Computed values

Q: What does rev-vdW-DF2 in Quantum ESPRESSO on VASP's geometries give for a bilayer of H-WSTe (Te-W-S from the bottom) on WSe2 midway between AbA BaB and AbA CbC stacking (site letters run upward, cations lowercase and anions uppercase, layers constrained to equal in-plane lattice constants) (remark: not checked against measurements; sensitive to the choice of valence shells)?
A: The stacking energy relative to AbA BaB is 29.21 meV per unit cell.

Task: estimate the optB86b-vdW result for a bilayer of MoSSe (Se-Mo-S from the bottom) on WSe2 in AbA AcA stacking (site letters run upward, cations lowercase and anions uppercase, layers constrained to equal in-plane lattice constants) (remark: not checked against measurements; sensitive to the choice of valence shells).
Answer: stacking energy relative to AbA BaB 71.56 meV per unit cell and d$_{int}$ (distance between the layers' facing atomic planes) 3.767 Å

Task: estimate the r²SCAN+rVV10 result for a bilayer of WSSe (Se-W-S from the bottom) on MoSSe (Se-Mo-S from the bottom) midway between AbA BaB and AbA CbC stacking (site letters run upward, cations lowercase and anions uppercase, layers constrained to equal in-plane lattice constants) (remark: not checked against measurements).
Answer: stacking energy relative to AbA BaB 21.58 meV per unit cell, d$_{int}$ (distance between the layers' facing atomic planes) 3.314 Å and electrostatic potential step Δφ across the slab (vacuum above minus below) -1348.6 mV

Q: What does r²SCAN+rVV10 give for a bilayer of MoSSe (Se-Mo-S from the bottom) on MoSSe (S-Mo-Se from the bottom) with its upper layer shifted 5/12 of the cell's long diagonal from AbA AcA stacking (sites lettered from the bottom, anions in capitals, AbA BaB is at 1/3) (remark: not checked against measurements)?
A: The stacking energy relative to AbA BaB is 10.35 meV per unit cell and the d$_{int}$ (distance between the layers' facing atomic planes) is 3.352 Å.

Q: What does optB86b-vdW give for an antiparallel bilayer of H-MoTe2 midway between AbA BaB and AbA CbC stacking (stacking listed bottom to top, anions in uppercase) (remark: not checked against measurements; sensitive to the choice of valence shells)?
A: The stacking energy relative to AbA BaB is 40.56 meV per unit cell and the d$_{int}$ (distance between the layers' facing atomic planes) is 3.630 Å.

Task: estimate the HSE06-D3(BJ) on r²SCAN+rVV10 geometries result for an antiparallel bilayer of WS2 in AbA CbC stacking (stacking listed bottom to top, anions in uppercase) (remark: not checked against measurements; sensitive to the layer spacing, which this method didn't relax).
Answer: stacking energy relative to AbA BaB 23.94 meV per unit cell

Task: estimate the r²SCAN+rVV10 result for a bilayer of WSSe (S-W-Se from the bottom) in AbA CbC stacking (sites lettered from the bottom, anions in capitals) (remark: not checked against measurements).
Answer: stacking energy relative to AbA BaB 19.91 meV per unit cell, electrostatic potential step Δφ across the slab (vacuum above minus below) 1355.0 mV and Δn$_{e}$ transferred from the lower to the upper layer 2.36 ×10¹² cm⁻²

Task: estimate the r²SCAN+rVV10 result for a bilayer of H-WSTe (Te-W-S from the bottom) on MoSe2 with its upper layer shifted 5/12 of the cell's long diagonal from AbA AcA stacking (sites lettered from the bottom, anions in capitals, strained to a common lattice, AbA BaB is at 1/3) (remark: not checked against measurements).
Answer: stacking energy relative to AbA BaB 12.79 meV per unit cell, d$_{int}$ (distance between the layers' facing atomic planes) 3.491 Å and electrostatic potential step Δφ across the slab (vacuum above minus below) -1325.5 mV